First-principles data

With HSE06 on r2SCAN geometries, we obtain for an O atom (bonded to 3 Ga at 1.87 to 1.93 Å) in non-crystalline In-Ga oxide of metal composition In:Ga = 1:2 (defect-free quenched configuration #3) (remark: such values missed their lab check; a learned potential made the glass) a ¹⁷O QCC (C_Q) of 5.86 MHz.

With LAK on r2SCAN geometries, we obtain for an O atom (bonded to 1 In and 3 Zn; 3.49 Å from the defect) at an O vacancy (charge 0; the missing O was bonded to 2 In and 1 Zn; nearest metals In at 2.0 Å, In at 2.1 Å, Zn at 2.6 Å, Zn at 2.8 Å and Zn at 3.4 Å) in amorphous In-Zn oxide (In:Zn = 1:3) (remark: such values missed their lab check; a learned potential made the glass; it may ionize in a larger cell; the sign means little, as η is near 1) a ¹⁷O QCC (C_Q) of 2.12 MHz.

With r2SCAN, we obtain for an O atom (bonded to 4 Zn; 3.94 Å from the defect) at an O vacancy holding one H (charge +1; as H on metal; the missing O was bonded to 1 Ga and 3 Zn; nearest metals Zn at 1.9 Å, Ga at 2.0 Å, Zn at 2.0 Å, Zn at 2.4 Å and Zn at 3.1 Å) in non-crystalline Ga-Zn oxide of metal composition Ga:Zn = 1:5 (remark: such values missed their lab check; a learned potential made the glass) a ¹⁷O QCC (C_Q) of 2.22 MHz and an EFG asymmetry parameter η of 0.65.

Calculations on an O atom (bonded to 3 In at 2.04 to 2.16 Å) in amorphous In2O3 (a-In2O3) (defect-free quenched configuration #5) with HSE06 on r2SCAN geometries (remark: such values missed their lab check; a learned potential made the glass) yield a ¹⁷O QCC (C_Q) of 1.91 MHz.

With LAK on r2SCAN geometries, we obtain for an O atom (bonded to 2 In and 1 Ga; 3.15 Å from the defect) at an O vacancy (charge 0; the missing O was bonded to 3 Ga; nearest metals Ga at 1.5 Å, Ga at 1.8 Å, Ga at 2.4 Å, Ga at 2.9 Å and In at 3.6 Å) in amorphous In-Ga oxide (In:Ga = 1:5) (remark: such values missed their lab check; a learned potential made the glass) a ¹⁷O QCC (C_Q) of 4.13 MHz.

Calculations on an O atom (bonded to 2 In and 2 Zn; 2.70 Å from the defect) at an O vacancy holding one H (charge +1; as H on metal; the missing O was bonded to 2 In and 2 Zn; nearest metals Zn at 2.2 Å, Zn at 2.3 Å, In at 2.3 Å, In at 2.6 Å and In at 3.0 Å) in non-crystalline In-Zn oxide of metal composition In:Zn = 2:1 with LAK on r2SCAN geometries (remark: such values missed their lab check; a learned potential made the glass) yield a ¹⁷O QCC (C_Q) of -2.77 MHz.

With LAK on r2SCAN geometries, we obtain for an O atom (bonded to 2 In and 1 Ga; 3.67 Å from the defect) at interstitial H (charge -1; as a hydroxyl; nearest metals Zn at 2.5 Å, Zn at 2.5 Å, Zn at 2.7 Å, Ga at 2.8 Å and In at 3.1 Å) in amorphous In-Ga-Zn oxide (In:Ga:Zn = 1:1:2) (remark: such values missed their lab check; a learned potential made the glass; it may ionize in a larger cell; metals trap two of the electrons, and in HSE06 such forms are almost never as stable as charge +1; includes a lasting rearrangement of the glass) a ¹⁷O QCC (C_Q) of 3.44 MHz.

Calculations on an O atom (bonded to 2 In and 1 Ga at 1.82 to 2.35 Å) in amorphous In-Ga oxide (In:Ga = 2:1) (defect-free, quenched sample 8) with HSE06 on r2SCAN geometries (remark: such values missed their lab check; a learned potential made the glass) yield a ¹⁷O QCC (C_Q) of -3.86 MHz.

With HSE06 on r2SCAN geometries, we obtain for an O atom (bonded to 2 In and 2 Ga; 3.72 Å from the defect) at an O vacancy (charge 0; the missing O was bonded to 1 In and 2 Ga; nearest metals Ga at 1.6 Å, Ga at 1.6 Å, In at 2.3 Å, Ga at 3.5 Å and Ga at 3.8 Å) in amorphous multicomponent oxide with In, Ga and Zn cations in a mole ratio of 2:3:1 (remark: such values missed their lab check; a learned potential made the glass) a ¹⁷O QCC (C_Q) of 2.81 MHz.

Calculations on an O atom (bonded to 4 Zn; 3.33 Å from the defect) (the lower in coupling of 2 such) at an O vacancy (charge 0; the missing O was bonded to 1 In and 3 Zn; nearest metals Zn at 1.7 Å, Zn at 1.7 Å, Zn at 1.7 Å, In at 2.5 Å and In at 3.4 Å) in non-crystalline In-Zn oxide of metal composition In:Zn = 1:5 with HSE06 on r2SCAN geometries (remark: such values missed their lab check; a learned potential made the glass) yield a ¹⁷O QCC (C_Q) of 1.05 MHz.

Calculations on an O atom (bonded to 1 Ga and 2 Zn; 1.60 Å from the defect) at an O vacancy holding two H (charge +2; as one H on metal and a hydroxyl; the missing O was bonded to 2 Ga and 2 Zn; nearest metals Ga at 1.7 Å, Ga at 2.3 Å, Zn at 2.4 Å, Zn at 2.5 Å and Ga at 3.5 Å) in amorphous Ga-Zn oxide (Ga:Zn = 2:1) with LAK on r2SCAN geometries (remark: such values missed their lab check; a learned potential made the glass) yield a ¹⁷O QCC (C_Q) of -2.81 MHz.

Calculations on an O atom (bonded to 1 In, 1 Ga and 1 Zn; to 1 In, 1 Ga and 2 Zn without the defect; 2.60 Å from the defect) at an O vacancy (charge 0; the missing O was bonded to 3 In; nearest metals In at 1.9 Å, In at 1.9 Å, In at 2.3 Å, Zn at 3.5 Å and Zn at 3.5 Å) in amorphous multicomponent oxide with In, Ga and Zn cations in a mole ratio of 3:1:2 with r2SCAN (remark: such values missed their lab check; a learned potential made the glass) yield a ¹⁷O QCC (C_Q) of 5.09 MHz and an EFG asymmetry parameter η of 0.69.

Calculations on an O atom (bonded to 2 In and 1 Ga; 3.76 Å from the defect) at interstitial H (charge +1; as a hydroxyl; nearest metals In at 2.5 Å, In at 2.5 Å, In at 2.6 Å, In at 3.1 Å and Ga at 3.3 Å) in amorphous multicomponent oxide with In, Ga and Zn cations in a mole ratio of 3:2:1 with LAK on r2SCAN geometries (remark: such values missed their lab check; a learned potential made the glass) yield a ¹⁷O QCC (C_Q) of 4.06 MHz.

Calculations on an O atom (bonded to 3 In and 1 Ga; 2.62 Å from the defect) at an O vacancy holding two H (charge +2; as one H on metal and a hydroxyl; the missing O was bonded to 3 In and 1 Ga; nearest metals In at 2.1 Å, Ga at 2.2 Å, In at 2.2 Å, In at 2.5 Å and In at 3.4 Å) in non-crystalline In-Ga oxide of metal composition In:Ga = 3:1 with HSE06 on r2SCAN geometries (remark: such values missed their lab check; a learned potential made the glass) yield a ¹⁷O QCC (C_Q) of -2.40 MHz.

With HSE06 on r2SCAN geometries, we obtain for an O atom (bonded to 2 In and 2 Zn at 2.04 to 2.24 Å) in amorphous In-Ga-Zn oxide (In:Ga:Zn = 5:1:6) (defect-free, quenched sample 5) (remark: such values missed their lab check; a learned potential made the glass) a ¹⁷O QCC (C_Q) of -2.62 MHz.

With LAK on r2SCAN geometries, we obtain for an O atom (bonded to 4 Ga; 3.25 Å from the defect) at an O vacancy holding one H (charge -1; as H on metal; the missing O was bonded to 3 Ga; nearest metals Ga at 2.0 Å, Ga at 2.0 Å, Ga at 2.6 Å, Ga at 2.7 Å and Ga at 3.0 Å) in amorphous Ga2O3 (a-Ga2O3) (remark: such values missed their lab check; a learned potential made the glass; metals trap two of the electrons) a ¹⁷O QCC (C_Q) of 2.33 MHz.

With LAK on r2SCAN geometries, we obtain for an O atom (bonded to 3 Ga; 3.68 Å from the defect) at interstitial H (charge -1; as a hydroxyl; nearest metals Ga at 2.5 Å, Ga at 2.8 Å, Ga at 2.8 Å, Ga at 2.8 Å and Zn at 3.2 Å) in non-crystalline Ga-Zn oxide of metal composition Ga:Zn = 5:1 (remark: such values missed their lab check; a learned potential made the glass; metals trap two of the electrons) a ¹⁷O QCC (C_Q) of -4.68 MHz.

With r2SCAN, we obtain for an O atom (bonded to 1 In and 2 Ga at 1.87 to 2.18 Å) in amorphous multicomponent oxide with In, Ga and Zn cations in a mole ratio of 1:4:1 (defect-free quenched configuration #5) (remark: such values missed their lab check; a learned potential made the glass) a ¹⁷O QCC (C_Q) of 5.63 MHz and an EFG asymmetry parameter η of 0.34.

Calculations on an O atom (bonded to 3 In and 1 Zn; to 3 In without the defect; 2.22 Å from the defect) at an O vacancy with one H 3.9 Å away (charge +1; as H on metal; the missing O was bonded to 1 In and 3 Zn; the metals nearest to the vacant site are Zn at 2.0 Å, Zn at 2.1 Å, Zn at 2.4 Å, In at 2.5 Å and In at 3.0 Å) in amorphous In-Ga-Zn oxide (In:Ga:Zn = 3:1:1) with HSE06 on r2SCAN geometries (remark: such values missed their lab check; a learned potential made the glass) yield a ¹⁷O QCC (C_Q) of 2.68 MHz.

With HSE06 on r2SCAN geometries, we obtain for an O atom (bonded to 2 In and 1 Zn; 3.98 Å from the defect) at interstitial H (charge -1; as H on metal; nearest metals In at 1.9 Å, In at 2.0 Å, In at 2.9 Å, Zn at 3.1 Å and Zn at 3.4 Å) in non-crystalline In-Zn oxide of metal composition In:Zn = 5:1 (remark: such values missed their lab check; a learned potential made the glass; usually not the lowest form at this charge) a ¹⁷O QCC (C_Q) of 2.97 MHz.

Calculations on an O atom (bonded to 3 Ga; 2.24 Å from the defect) at interstitial H (charge -1; as a hydroxyl; nearest metals Ga at 2.5 Å, In at 2.7 Å, In at 3.0 Å, Ga at 3.1 Å and Zn at 3.1 Å) in amorphous multicomponent oxide with In, Ga and Zn cations in a mole ratio of 1:2:1 with r2SCAN (remark: such values missed their lab check; a learned potential made the glass; it may ionize in a larger cell; metals trap two of the electrons, and in HSE06 such forms are almost never as stable as charge +1) yield a ¹⁷O QCC (C_Q) of 3.30 MHz and an EFG asymmetry parameter η of 0.80.

Calculations on an O atom (bonded to 2 Ga and 2 Zn at 1.83 to 2.11 Å) in amorphous multicomponent oxide with In, Ga and Zn cations in a mole ratio of 1:3:2 (defect-free quenched configuration #6) with HSE06 on r2SCAN geometries (remark: such values missed their lab check; a learned potential made the glass) yield a ¹⁷O QCC (C_Q) of 4.21 MHz.

With r2SCAN, we obtain for an O atom (bonded to 3 In at 2.10 to 2.15 Å) in amorphous multicomponent oxide with In, Ga and Zn cations in a mole ratio of 2:1:2 (defect-free quenched configuration #6) (remark: such values missed their lab check; a learned potential made the glass) a ¹⁷O QCC (C_Q) of 2.95 MHz and an EFG asymmetry parameter η of 0.19.

Calculations on an O atom (bonded to 3 In and 2 Zn at 2.11 to 2.32 Å) in non-crystalline In-Zn oxide of metal composition In:Zn = 1:2 (defect-free quenched configuration #5) with r2SCAN (remark: such values missed their lab check; a learned potential made the glass) yield a ¹⁷O QCC (C_Q) of -2.17 MHz and an EFG asymmetry parameter η of 0.81.

Calculations on an O atom (bonded to 2 Ga and 1 Zn; 2.57 Å from the defect) at interstitial H (charge -1; as a hydroxyl; nearest metals Zn at 2.4 Å, In at 2.6 Å, Ga at 2.6 Å, Ga at 2.6 Å and Zn at 2.7 Å) in amorphous In-Ga-Zn oxide (In:Ga:Zn = 1:3:6) with r2SCAN (remark: such values missed their lab check; a learned potential made the glass; metals trap two of the electrons, and in HSE06 such forms are almost never as stable as charge +1) yield a ¹⁷O QCC (C_Q) of 5.03 MHz and an EFG asymmetry parameter η of 0.18.

Calculations on an O atom (bonded to 1 In and 3 Zn; 2.73 Å from the defect) at an O vacancy (charge +2; the missing O was bonded to 2 In and 2 Zn; nearest metals Zn at 2.4 Å, In at 2.5 Å, Zn at 2.7 Å, In at 2.8 Å and Zn at 2.9 Å) in non-crystalline In-Zn oxide of metal composition In:Zn = 1:1 with HSE06 on r2SCAN geometries (remark: such values missed their lab check; a learned potential made the glass) yield a ¹⁷O QCC (C_Q) of -2.45 MHz.

With r2SCAN, we obtain for an O atom (bonded to 1 In, 1 Ga and 2 Zn; to 1 In, 1 Ga and 1 Zn without the defect; 3.79 Å from the defect) at interstitial H (charge -1; as a hydroxyl; nearest metals Zn at 2.3 Å, Zn at 2.7 Å, Zn at 2.7 Å, Ga at 2.8 Å and In at 2.8 Å) in amorphous multicomponent oxide with In, Ga and Zn cations in a mole ratio of 1:1:4 (remark: such values missed their lab check; a learned potential made the glass; metals trap two of the electrons, and in HSE06 such forms are almost never as stable as charge +1; includes a lasting rearrangement of the glass) a ¹⁷O QCC (C_Q) of -2.50 MHz and an EFG asymmetry parameter η of 0.48.

Calculations on an O atom (bonded to 1 In and 2 Zn; 2.96 Å from the defect) at an O vacancy holding one H (charge -1; as H on metal; the missing O was bonded to 3 In and 1 Zn; nearest metals In at 1.9 Å, Zn at 2.2 Å, In at 2.3 Å, In at 2.5 Å and Ga at 3.2 Å) in amorphous multicomponent oxide with In, Ga and Zn cations in a mole ratio of 4:1:1 with r2SCAN (remark: such values missed their lab check; a learned potential made the glass; it may ionize in a larger cell; metals trap two of the electrons, and in HSE06 such forms are almost never as stable as charge +1) yield a ¹⁷O QCC (C_Q) of 4.54 MHz and an EFG asymmetry parameter η of 0.40.

With LAK on r2SCAN geometries, we obtain for an O atom (bonded to 2 Ga and 1 Zn; 2.49 Å from the defect) at an O vacancy holding one H (charge -1; as H on metal; the missing O was bonded to 2 Ga and 1 Zn; nearest metals Zn at 1.7 Å, Ga at 1.9 Å, Zn at 2.5 Å, Zn at 3.0 Å and Ga at 3.1 Å) in non-crystalline Ga-Zn oxide of metal composition Ga:Zn = 1:1 (remark: such values missed their lab check; a learned potential made the glass; metals trap two of the electrons; includes a lasting rearrangement of the glass) a ¹⁷O QCC (C_Q) of 4.16 MHz.

With LAK on r2SCAN geometries, we obtain for an O atom (bonded to 1 Ga and 2 Zn; 3.18 Å from the defect) at an O vacancy with one H 2.1 Å away (charge +1; as H on metal; the missing O was bonded to 3 Ga; the metals nearest to the vacant site are Ga at 1.9 Å, Ga at 2.2 Å, Ga at 2.4 Å, Zn at 2.6 Å and Zn at 2.7 Å) in amorphous Ga-Zn oxide (Ga:Zn = 1:2) (remark: such values missed their lab check; a learned potential made the glass) a ¹⁷O QCC (C_Q) of 4.32 MHz.

With HSE06 on r2SCAN geometries, we obtain for an O atom (neighbours Ga at 1.95 Å (which has 5 O), Zn at 2.11 Å (3 O), In at 2.34 Å (5 O), In at 2.36 Å (6 O), In at 2.46 Å (5 O); 2.1 Å from the defect) at an O vacancy (charge 0; the missing O was bonded to 2 In and 1 Zn; nearest metals Zn at 1.3 Å, In at 2.1 Å, In at 2.2 Å, Ga at 2.9 Å and Ga at 3.0 Å) in amorphous multicomponent oxide with In, Ga and Zn cations in a mole ratio of 2:1:3 (remark: such values missed their lab check; a learned potential made the glass; the sign means little, as η is near 1) a ¹⁷O QCC (C_Q) of -2.31 MHz and an EFG asymmetry parameter η of 0.84.

With HSE06 on r2SCAN geometries, we obtain for an O atom (bonded to 2 Ga and 1 Zn; 2.69 Å from the defect) at interstitial H (charge +1; as a hydroxyl; nearest metals Zn at 2.5 Å, In at 2.7 Å, In at 2.8 Å, In at 2.8 Å and In at 3.4 Å) in amorphous multicomponent oxide with In, Ga and Zn cations in a mole ratio of 10:1:1 (remark: such values missed their lab check; a learned potential made the glass) a ¹⁷O QCC (C_Q) of 3.69 MHz.